the (110) Mg30SnTe32 surface (P-43m, #215) was studied in r2SCAN+rVV10 (remark: may be polar), where its surface energy equals 0.5 J/m2. Within DFT-HSE06, Ba12Lu22AgScO48 (P1) is found to have a calculated band gap with spin-orbit coupling of 1.58 eV. Ir10Cu2Au18Be10Al5 (I4/m, #87) was studied in DFT-r2SCAN, where its density equals 15.52 g/cm³, its energy above competing phases equals 10 meV/atom, its cohesive energy equals 4.80 eV/atom and its states at Fermi level equals 0.18 per eV per atom. Within DFT-r2SCAN, Heusler TbCu2In (remark: 4f moments left out) is found to have a net moment of 0.0 μB/atom. RbZnAlF6 (Pnma, #62) was studied in DD-RSH-CAM with spin-orbit coupling, where its calculated excess of the least direct gap over the band gap by DD-RSH-CAM equals 0.00 eV. KSrI2F (P4/nmm, #129) was studied in optB86b-vdW, where its volume equals 32 Å³/atom. Within a learned potential, harmonic, on a structure that the potential relaxed and DFT didn't, Sr7Mg5Cd12SbAs15 (P3m1, #156) (element: Mg) is found to have a lowest optical phonon at Γ (negative if imaginary) by a learned potential of 36 cm⁻¹, a highest phonon at Γ without the LO shift by a learned potential of 267 cm⁻¹, a lowest phonon among the waves that double the cell (negative if imaginary) by a learned potential of 24 cm⁻¹, a most imaginary phonon (negative, or 0 if there is none) by a learned potential of 0 cm⁻¹, a top of the phonon spectrum by a learned potential of 267 cm⁻¹ and a mean phonon frequency by a learned potential of 133 cm⁻¹. the (0001) NaTaN2 surface (R-3m, #166) was studied in r2SCAN+rVV10, where its surface energy equals 1.4 J/m2. Within DFT-r2SCAN, the (011) SrYMgTaO6 surface (Pc, #7) is found to have a surface energy of 1.5 J/m2. Sm2RhSi (Amm2, #38) was studied in DFT-r2SCAN, where its mean energy of a set of vacancies equals 1.89 eV. AlCrVO7 (P-1, #2) was studied in DFT-HSE06, where its calculated least direct gap equals 3.66 eV. ThAgSbO (P4/nmm, #129) was studied in DFT-r2SCAN, where its energy of formation equals -1.9 eV/atom. the (10-14) SrZrN2 surface (R-3m, #166) was studied in DFT-r2SCAN, where its ionization energy equals 3.0 eV. TiSi2O6 (C2/c, #15) was studied in DD-r2SCANH, where its calculated band gap equals 6.8 eV. YCuO3 (Pnma, #62) was studied in r2SCAN+U, where its density equals 5.89 g/cm³ and its energy above competing phases equals 63 meV/atom. Within DFT-r2SCAN, Ba3SrZr2Nb2O12 (P-3) is found to have a density of 5.90 g/cm³, an energy above competing phases of 118 meV/atom and a cohesive energy of 6.55 eV/atom. Within DFT-HSE06, AgMn14S14At (C2, #5) is found to have a calculated band gap of 3.1 eV. Li2Mg5In2O9 (C2/m) was studied in r2SCAN+rVV10, where its density equals 4.77 g/cm³, its energy above competing phases equals 21 meV/atom and its cohesive energy equals 4.95 eV/atom. the (0001) Pt8Ag surface (P-31m, #162) was studied in DFT-r2SCAN, where its work function equals 5.7 eV. Within DFT-HSE06, PbTa7O19 (C2, #5) is found to have a calculated least direct gap of 2.31 eV. Sn2Se3 (C2/m, #12) was studied in r2SCAN+rVV10, where its energy of formation equals -0.4 eV/atom. Within DFT-r2SCAN, TaMoGeB2 (Pmmn, #59) is found to have a volume of 12 Å³/atom. Ca3LaH9 (Cm) was studied in DFT-r2SCAN, where its volume equals 13 Å³/atom. V3NiO (Cmcm) was studied in DFT-r2SCAN, where its bulk modulus equals 174 GPa. HfSnN2 (R3m, #160) was studied in DFT-HSE06, where its net moment equals 0.0 μB/atom. A neutral Ag vacancy in Na4Ag2MnCl8 (I4/mmm) (Ag-rich) was studied in r2SCAN+rVV10, where its defect formation energy equals 0.5 eV. Tl3PS4 (Pnma, #62) was studied in r2SCAN+rVV10, where its energy of formation equals -0.5 eV/atom. Ag2HgSnTe4 (Pmn21) was studied in r2SCAN+rVV10, where its density equals 6.52 g/cm³, its energy above competing phases equals 22 meV/atom, its cohesive energy equals 2.71 eV/atom and its states at Fermi level equals 0.00 per eV per atom. Fe3Al2O2N (P-3m1, #164) was studied in DFT-r2SCAN, where its energy of formation equals -1.4 eV/atom. Ca2Ge3O8 (C2/m, #12) was studied in DFT-r2SCAN, where its density equals 4.68 g/cm³, its energy above competing phases equals 18 meV/atom and its cohesive energy equals 5.33 eV/atom. Within DFT-r2SCAN, ScMnCo2 (Fm-3m, #225) is found to have a volume of 13 Å³/atom. GeSb4Se4 (P-3m1, #164) was studied in r2SCAN+D4 (remark: without spin-orbit coupling), where its calculated band gap equals 0.0 eV.